Q: What does HISS give for substitutional Pt (Pt(Si)) in Si-I (M_tot = 0 μ_B at q = 0, M_tot = 1 μ_B at q = -1) (remark: the spin is unsure; such values missed their lab check)?
A: The ΔE_rel at q = 0, initial geometry q = -1 is 0.15 eV, the Huang–Rhys factor S for relaxation in charge state 0 from the geometry of charge state -1 is 7.5, the accepting-mode phonon energy ħΩ for charge state 0, along the 0/-1 configuration coordinate is 20 meV, the ΔE_rel at q = -1, initial geometry q = 0 is 0.16 eV, the Huang–Rhys factor S for relaxation in charge state -1 from the geometry of charge state 0 is 11 and the accepting-mode phonon energy ħΩ for charge state -1, along the 0/-1 configuration coordinate is 15 meV.

Q: What does r2SCAN give for a N-on-Ga antisite (N(Ga)) in hexagonal GaN (M_tot = 1 μ_B at q = +3, M_tot = 0 μ_B at q = +2) (remark: one charge would lose its carrier to a band; from an extrapolated curve; such values missed their lab check)?
A: The ΔE_rel at q = +3, initial geometry q = +2 is 0.55 eV and the Huang–Rhys factor S for relaxation in charge state +3 from the geometry of charge state +2 is 14.

Q: What does DD-r2SCAN give for a Ta interstitial defect (Taᵢ) in 4H-SiC (space group P6₃mc, hexagonal) (M_tot = 1 μ_B at q = 0, M_tot = 0 μ_B at q = -1) (remark: such values missed their lab check)?
A: The ΔE_rel at q = 0, initial geometry q = -1 is 0.42 eV, the Huang–Rhys factor S for relaxation in charge state 0 from the geometry of charge state -1 is 7.6, the accepting-mode phonon energy ħΩ for charge state 0, along the 0/-1 configuration coordinate is 49 meV, the ΔE_rel at q = -1, initial geometry q = 0 is 0.38 eV, the Huang–Rhys factor S for relaxation in charge state -1 from the geometry of charge state 0 is 6.5 and the accepting-mode phonon energy ħΩ for charge state -1, along the 0/-1 configuration coordinate is 51 meV.

Task: estimate the DD-r2SCAN result for a native O interstitial (Oᵢ) in alpha-quartz SiO₂ (N↑ − N↓ equivalent to 1 μB at q = +1 and 0 μB at q = 0, higher-lying local minimum at q = +1) (remark: such values missed their lab check).
Answer: ΔE_rel at q = +1, initial geometry q = 0 1.90 eV, Huang–Rhys factor S for relaxation in charge state +1 from the geometry of charge state 0 44, accepting-mode phonon energy ħΩ for charge state +1, along the +1/0 configuration coordinate 38 meV, ΔE_rel at q = 0, initial geometry q = +1 2.08 eV, Huang–Rhys factor S for relaxation in charge state 0 from the geometry of charge state +1 45 and accepting-mode phonon energy ħΩ for charge state 0, along the +1/0 configuration coordinate 42 meV

Task: estimate the HSE06 result for Sr replacing Hf (Sr(Hf)) in m-HfO₂ (N↑ − N↓ equivalent to 1 μB at q = +1 and 0 μB at q = 0, higher-lying local minimum at q = 0) (remark: from an extrapolated curve; such values missed their lab check).
Answer: ΔE_rel at q = +1, initial geometry q = 0 1.09 eV and Huang–Rhys factor S for relaxation in charge state +1 from the geometry of charge state 0 30

Q: What does HISS give for Ag replacing Si (Ag(Si)) in β-Si₃N₄ (M_tot = 3 μ_B at q = 0, M_tot = 2 μ_B at q = -1) (remark: such values missed their lab check)?
A: The ΔE_rel at q = 0, initial geometry q = -1 is 0.69 eV, the Huang–Rhys factor S for relaxation in charge state 0 from the geometry of charge state -1 is 8.6, the accepting-mode phonon energy ħΩ for charge state 0, along the 0/-1 configuration coordinate is 69 meV, the ΔE_rel at q = -1, initial geometry q = 0 is 0.78 eV, the Huang–Rhys factor S for relaxation in charge state -1 from the geometry of charge state 0 is 8.8 and the accepting-mode phonon energy ħΩ for charge state -1, along the 0/-1 configuration coordinate is 78 meV.

Q: What does DD-r2SCAN give for a H interstitial defect (Hᵢ) in monoclinic ZrO₂ (space group P2₁/c, monoclinic) (N↑ − N↓ equivalent to 1 μB at q = 0 and 0 μB at q = -1, higher-lying local minimum at q = 0) (remark: one charge is never the lowest (negative U); such values missed their lab check)?
A: The ΔE_rel at q = 0, initial geometry q = -1 is 1.67 eV, the Huang–Rhys factor S for relaxation in charge state 0 from the geometry of charge state -1 is 41, the accepting-mode phonon energy ħΩ for charge state 0, along the 0/-1 configuration coordinate is 37 meV, the ΔE_rel at q = -1, initial geometry q = 0 is 1.99 eV, the Huang–Rhys factor S for relaxation in charge state -1 from the geometry of charge state 0 is 38 and the accepting-mode phonon energy ħΩ for charge state -1, along the 0/-1 configuration coordinate is 49 meV.

Q: What does r2SCAN give for Pt on Si's site in zinc-blende SiGe (space group F-43m) (an ordered alloy, net spin 1 μB at charge -1 and 0 μB at charge -2) (remark: the same atoms are lower as another defect; the spin is unsure; one charge would lose its carrier to a band; such values missed their lab check)?
A: The ΔE_rel at q = -1, initial geometry q = -2 is 0.08 eV, the Huang–Rhys factor S for relaxation in charge state -1 from the geometry of charge state -2 is 7.0, the accepting-mode phonon energy ħΩ for charge state -1, along the -1/-2 configuration coordinate is 11 meV, the ΔE_rel at q = -2, initial geometry q = -1 is 0.09 eV, the Huang–Rhys factor S for relaxation in charge state -2 from the geometry of charge state -1 is 9.5 and the accepting-mode phonon energy ħΩ for charge state -2, along the -1/-2 configuration coordinate is 9 meV.